Computed values

Q: What does r²SCAN give for CaCo<sub>3</sub>Cu<sub>5</sub> [Imm2]?
A: The heat of formation is 0.04 eV atom⁻¹.